Simulation summary

We ran r2SCAN, harmonic on H₅KNaRh in Pmmm, orthorhombic and found that its lowest optical phonon at Γ (negative if imaginary) by r2SCAN is -472 cm⁻¹, its highest phonon at Γ without the LO shift by r2SCAN is 1893 cm⁻¹, its lowest phonon among the waves that double the cell (negative if imaginary) by r2SCAN is -475 cm⁻¹, its most imaginary phonon (negative, or 0 if there is none) by r2SCAN is -475 cm⁻¹ and its top of the phonon spectrum by r2SCAN is 2236 cm⁻¹.
We ran r2SCAN+rVV10 on KBa4Sb3O in I4/mcm and found that its volume is 36 Å³ per atom.
When B₂CoO₆Sc in P2₁/c, monoclinic is calculated with r2SCAN+rVV10, the volume is 9 Å³ per atom.
We ran r2SCAN on AlAuMg in F-43m, cubic and found that its density is 6.94 g/cm³ and its states at Fermi level is 0.38 per eV per atom.